Calculations on BeMoO4 (P3_121) with r²SCAN yield a crystallographic density Dx of 3.27 g/cc, a signed distance to the hull of all other phases (positive above) of 4 meV atom⁻¹ and a cohesive energy of the solid of 5.83 eV atom⁻¹.